Calculated properties

Task: estimate the rev-vdW-DF2 result for the Ir(acac)3* → Ir(CH3C(O)CC(CH3)O)(acac)2* + H* step on iridium (211) bearing 2.2 adsorbed Si atoms per nm² (1.82 nm² cell, acac: acetylacetonate) (remark: this method missed its lab check on clean surfaces' barriers; the barrier may be far too high, as the path may not begin at the reactant's lowest pose; the clean surface was searched harder than the layer).
Answer: ΔE_a,app (covered − clean), with gas-phase reference states 0.58 eV

Task: estimate the r2SCAN+rVV10//rev-vdW-DF2 result for the reaction AlH3(N(CH3)3)* → AlH2(N(CH3)3)* + H* on Rh(111) precovered with 2.5 Me-amd per nm² (1.57 nm² cell, Me-amd: N,N'-dimethylacetamidinate) (remark: the same calculation in rev-vdW-DF2 missed its lab check on clean surfaces' barriers; the slab's lower magnetic state isn't used; the clean surface's cell may differ in width).
Answer: ΔE_a,app (covered − clean), with gas-phase reference states 0.89 eV

Task: estimate the rev-vdW-DF2 result for the reaction N2O* → N2* + O* on Ru(0001) precovered with 0.6 cymene per nm² (1.59 nm² cell, cymene: p-cymene) (remark: this method missed its lab check on clean surfaces' barriers; the clean surface's value is doubtful; the clean surface's cell may differ in width).
Answer: ΔE_a,app (covered − clean), with gas-phase reference states 0.00 eV